Crystal  Symmetry  System  Method  Calculated band gap [eV]
S2Se4TiZr2  P3m1  -  optB86b-vdW  0.00
GeSi2  P-3m1  +2.4% biaxial strain in the (0001) plane  DFT (r2SCAN)  0.38
AlHf3  Pm-3n  -  SG4  0.00
AgSSeY  P21  at a pressure of 4 GPa  LAK  1.58
Ga5AlP2Sb4  C2  -2.4% biaxial strain in the (001) plane, other dimensions held  DFT (r2SCAN)  0.98
AuCuGa2La  P4/nmm  +1% (001) biaxial strain, out-of-plane dimension fixed  PBEsol+D3(BJ)  0.00
HfTeHI  R3m  +6.75% shear strain between [1-100] and [0001]  HSE06+D3  2.01
ordered Hf0.5Ti0.5Si2  F222  (001) biaxial strain, ε = -2.4%  DFT (PBEsol)  0.00